{"compound": "Cu2HgSiS4", "space_group": "I-42m", "method": "DFT-LDA", "hole conductivity effective mass (directional harmonic mean) [m0]": 0.352}